DFT results

the (302)[010] symmetric tilt grain boundary in rutile TiO2 | HSE (remark: not checked against measurements; may depend on the cell's size; a lower structure may exist; the boundary is a wide layer) | interfacial work of separation 1.27 J/m²
model SiOCH: methylated a-SiO2, 2.8 Si-CH3 nm⁻², 1.4 OH nm⁻², reaction O-H* + SiMe2(nBu)(NMe2) → O-SiMe2(nBu)* + HNMe2 (SiMe2(nBu)(NMe2) = butyl(dimethylamino)dimethylsilane), simulation cell cross-section 1.45 nm² | rev-vdW-DF2//r2SCAN+rVV10 (remark: not checked against measurements; one patch of a glass that a learned potential made; the slab may have a lower form) | energy change of reaction from isolated reactants to adsorbed products -1.45 eV | overall reaction energy, separated reactants to separated products -1.19 eV | desorption energy of the gaseous by-product 0.26 eV
β-Si3N4(0001) surface terminated with 6.0 NH2 and 6.0 NH per nm², band of the rock of NH2 bonded to Si (3 modes per cell) at the reacting site before the step N-H* + Hf(OMe)4 → N-Hf(OMe)3* + MeOH, supercell cross-section 1.5 nm² | rev-vdW-DF2 (remark: such values missed their lab check in r2SCAN+rVV10; less sure, as it couples to atoms that were held) | intensity-weighted average harmonic wavenumber 876 cm⁻¹
gas-phase ligand exchange Pt(MeCp)(CH3)3 + Al(CH3)2Cl → Pt(MeCp)(CH3)2Cl + Al(CH3)3 | PBE0-D3(BJ)//ωB97X-D3(BJ) (remark: not checked against measurements) | heat of reaction ΔH at 298 K 96.6 kJ/mol
bare (010) face of beta-phase Ga2O3, reaction Ga(OCH3)2* + CH3OH(g) → Ga(OCH3)3* + H* (on O) at a top Ga atom (originally bonded to 3 O), 1.37 nm^2 surface supercell | RPBE//r2SCAN+rVV10 (remark: not checked against measurements; the surface is metastable, as it has a lower form) | ligand-uptake reaction energy -0.37 eV
an isolated pair of neutral Te and Xe atoms, lowest electronic state found | scalar-relativistic r2SCAN | ε_HOMO(R = 0.35 Å) -2.62 eV | ε_HOMO(R = 0.4 Å) -4.48 eV | ε_HOMO(R = 0.45 Å) -7.30 eV | ε_HOMO(R = 0.5 Å) -7.50 eV | ε_HOMO(R = 0.6 Å) -4.65 eV | ε_HOMO(R = 0.7 Å) -4.47 eV
a-Al2O3 (7.2 OH/nm²), bis(tert-butylimido)bis(dimethylamido)molybdenum adsorbed on a full inhibitor layer of (dimethylamino)trimethylsilane (bound by SiMe3(NMe2) + H* → SiC3H9* + C2H7N; 2.7 per nm²), less one molecule per cell,, simulation cell cross-section 1.11 nm² | r2SCAN+rVV10 (remark: crowded by its periodic images; one patch of a glass that a learned potential made; the slab has a lower form) | closest N···H contact, N of the molecule to H of the surface 2.07 angstrom | height of the precursor Mo atom above the topmost heavy atom of the undisturbed layer 0.8 angstrom | Bader charge of the adsorbate 0.03 e
6R-calcium digermanide (R-3m), at the r2SCAN equilibrium geometry | GGA-PBEsol | areal ballistic conductance for transport normal to the (0001) plane 0.0881 ×10¹⁵ S/m² | areal ballistic conductance for transport normal to the (10-10) plane 0.118 ×10¹⁵ S/m² | areal ballistic conductance for transport normal to the (11-20) plane 0.117 ×10¹⁵ S/m² | areal ballistic conductance for transport normal to the (10-11) plane 0.118 ×10¹⁵ S/m²
clean iridium (111) surface, ordered monolayer of the thiol C18H38S (R-SH → RS* + ½ H2, R = octadecyl), 1-molecule cell, 3.93 molecules/nm² | BEEF-vdW on rev-vdW-DF2 geometries (remark: not checked against measurements; a thicker slab probably binds a little more strongly) | reaction energy per molecule relative to the uncoated surface and gas-phase molecules (negative = favorable) -2.51 eV
gaseous GeF2Br, name: bromodifluorogermyl radical | ωB97X-D3(BJ) | zero-point vibrational energy (ZPVE) 0.142 eV
amorphous indium gallium zinc oxide with an atomic ratio of In:Ga:Zn = 2:1:2, Zn atom (bonded to 5 O at 1.99 to 2.17 Å), defect-free, melt-quenched sample 3 | r2SCAN with semicore states (remark: such values missed their lab check; a learned potential made the glass) | QCC C_Q for Zn-67 -10.8 MHz
gas-phase dissociative ionization e⁻ + SeCl(OEt) → Se(OEt) + Cl⁺ + 2 e⁻ | CCSD(T)//ωB97X-D3(BJ) (remark: not checked against measurements) | 0 K thermochemical threshold energy 15.53 eV
amorphous indium gallium zinc oxide with an atomic ratio of In:Ga:Zn = 5:1:3, O atom (bonded to 2 In and 1 Zn; 3.07 Å from the defect) at an O vacancy (charge 0; the missing O was bonded to 1 Ga and 2 Zn; nearest metals Ga at 1.6 Å, Zn at 1.7 Å, Zn at 1.7 Å, Zn at 3.0 Å and Zn at 3.2 Å) | r²SCAN (remark: not checked against measurements; a learned potential made the glass; with the core hole its sign may differ) | initial-state O 1s binding energy relative to the average for oxygen in the defect-free film -0.15 eV | O 1s binding energy shift without final-state effects, relative to the same atom in the absence of the defect 0.14 eV
SiMe3(OMe) adsorbed on bare CoSi2(111), ending in a Si-Co-Si trilayer, molecularly adsorbed at 0.91 per nm² | r2SCAN+rVV10 (remark: not checked against measurements) | adsorption energy (negative if bound) -0.73 eV
a free-standing (101) film of 8 cation layers cut from monoclinic (P21/c) HfO2, with 2 H2O taken up on each face per 41 Å² cell | r2SCAN+rVV10 (remark: not checked against measurements) | cation interlayer distance d_1,2, counted from the surface and averaged over the two sides of the slab 1.574 angstrom | cation interlayer distance d_2,3, counted from the surface and averaged over the two sides of the slab 1.736 angstrom | cation interlayer distance d_3,4, counted from the surface and averaged over the two sides of the slab 1.655 angstrom | cation interlayer distance d_4,5, counted from the surface and averaged over the two sides of the slab 1.708 angstrom
near-interfacial S-vacancy defect in a stack of hexagonal BN on single-layer MoS2, distance 1.5 Å from interface 2 into the MoS2 monolayer, site bonded to 3 Mo atoms | HSE06+D3(BJ) (remark: one site in one model; includes a wider rearrangement of the stack; not converged with the cell's size; a broken-symmetry spin state; this method missed its lab check) | 0/-1 transition energy above the valence-band top of single-layer MoS2 1.49 eV | transition level below conduction band of monolayer MoS2 (0/-1) 0.63 eV | transition level above valence band of h-BN (0/-1) 1.89 eV | transition level below conduction band of h-BN (0/-1) 3.64 eV
Sr-Si co-doped wurtzite AlN with 8.33% Sr and 8.33% Si on the cation sites, unstressed single-domain crystal, disorder represented by a single Al40Sr4Si4N48 quasirandom cell | r2SCAN+rVV10 (remark: not checked against measurements) | piezoelectric stress coefficient e33 1.26 C/m2 | piezoelectric stress coefficient e31 -0.44 C/m2 | piezoelectric stress coefficient e15 -0.41 C/m2 | effective e31 of a clamped film -0.84 C/m2
molybdenum monophosphide (MoP) (P-6m2), freestanding nanowire (growth direction [10-10], diameter 1.2 nm), 44 atoms/cell, cell formula Mo22P22 | PBEsol on rescaled r2SCAN geometries (remark: functionals differ widely on its moments) | electronic density of states at the Fermi energy, N(E_F) 0.688 states/(eV atom)
gas-phase dissociative ionization e⁻ + GaMe2(NEt2) → GaMe2⁺ + NEt2 + 2 e⁻ | PBE0-D3(BJ)//ωB97X-D3(BJ) (remark: not checked against measurements) | 0 K thermochemical threshold energy 9.13 eV
bare TiN(100), C atom (bonded to 2 H and 2 C) of intact adsorbed Si(nPr)Cl3, coverage 0.86 per nm² | RPBE ΔSCF on r2SCAN+rVV10 geometries (remark: its lab check passed, but had no case like this; at best metastable, as a reacted form is lower; a bond of the surface opens; the hole is probably overscreened in this small cell) | binding energy of the C 1s photoemission line (zero at the Fermi level, calibrated using one measured line) 285.83 eV
Zn–As pair (neutral atoms, isolated), lowest state identified, spin-unrestricted SCF | scalar-relativistic r2SCAN | S² expectation value at an internuclear distance of 2 Å 0.76 | S² expectation value at an internuclear distance of 2.2 Å 3.76 | S² expectation value at an internuclear distance of 2.4 Å 3.76
Mn-decorated Σ3 (111)[1-10] STGB of BCC Mo, 1.45 at/nm² of solute | GGA-PBEsol (remark: the same calculation in r2SCAN missed its lab check) | minimum segregation energy over all sites, relative to the most stable bulk Mo site (negative if bound) -1.13 eV
wurtzite GaN (P63mc), Mn migration by the interstitial mechanism, path: the lowest for long-range travel within one plane, charge +2 | HSE (remark: a rival form or path lies close; not checked against measurements) | migration volume (positive if pressure raises the barrier) 4.7 Å^3
O interstitial in 1:2:1 (In:Ga:Zn) amorphous In-Ga-Zn oxide, at a site where it rests at charge 0 as a peroxide ion, with O bonded to Ga at 1.87 Å, Zn at 2.22 Å, and O bonded to Zn at 1.96 Å, In at 2.15 Å, Fermi level at the conduction band minimum, against ½O2 | DD-PBE0 (remark: a learned potential made the glass; not checked against measurements, and a related check on crystals missed; one site in one model) | defect formation energy, q = 0 1.19 eV | defect formation energy, q = -2 -1.75 eV